Calculated properties

[SCAN] CoNi2Si6 (Immm, no. 71), Fe-for-Co substitution, 1 of 4 replaced (remark: doubtful: it includes the strain energy of another functional's geometry): ΔE_sub = 0.3 eV
[rev-vdW-DF2] TiPtSe2Te2 (P-3m1), Rh substituting for Pt, 1 in 4: ΔE_sub = -0.2 eV
[PBE+D3(BJ)] GaS (R-3m), Zn substituting for Ga, 1 in 14: ΔE_sub = 0.8 eV
[DFT-LDA] Sb3AsSe3 (R3m), S substituting for As, 1 in 4 (remark: doubtful): ΔE_sub = 0.7 eV
[GGA-PBE] MgZnSe2 (R3m), Ag substituting for Zn, 1 in 7: ΔE_sub = 2.0 eV
[GGA-PBE] AlCoFeGa (P4mm, no. 99), Si-for-Ga substitution, 1 of 8 replaced: ΔE_sub = -0.9 eV
[AM05] HfZrSi2O8 (I-4m2), Bi substituting for Si (site 2 of 2), 1 in 6 (remark: doubtful: it includes the strain energy of another functional's geometry): ΔE_sub = 9.2 eV
[DFT-LDA] rock-salt RbI (Fm-3m), Te substituting for I, 1 in 16 (remark: doubtful: it includes the strain energy of another functional's geometry): ΔE_sub = 3.1 eV
[MACE-MPA-0 (machine-learned potential)] Hf3TaNb2N6 (P3m1), Ti substituting for Hf (site 1 of 3), 1 in 12: ΔE_sub = 0.0 eV
[GGA-PBE] In2PTe (R-3m, no. 166), Cl-for-P substitution, 1 of 7 replaced: ΔE_sub = -1.2 eV
[GGA-PBEsol] C4NbZr3 (R-3m, no. 166), S-for-C substitution (next to 6 Zr), 1 of 16 replaced: ΔE_sub = -1.0 eV
[r²SCAN+D3(BJ)-ATM] Al3GaIn2N6 (P3m1, no. 156), C-for-N substitution (site 4 of 6), 1 of 18 replaced (remark: doubtful: it includes the strain energy of another functional's geometry): ΔE_sub = 4.6 eV
[r2SCAN meta-GGA] Al3NP2 (C222, no. 21), Si-for-N substitution, 1 of 4 replaced (remark: doubtful: it includes the strain energy of another functional's geometry): ΔE_sub = 3.5 eV
[r²SCAN+D3(BJ)] BrCdS2Sb (C2/m, no. 12), Bi-for-Cd substitution (next to 4 Br and 2 S), 1 of 6 replaced: ΔE_sub = 1.8 eV
[SevenNet-0 (machine-learned potential)] thortveitite-type As2Cd2O7, Cl-for-O substitution (site 2 of 3), 1 of 21 replaced: ΔE_sub = 0.9 eV
[GGA-PBEsol] In3AsSb2 (P3m1), Mg substituting for In (next to 1 As and 3 Sb), 1 in 12: ΔE_sub = 0.0 eV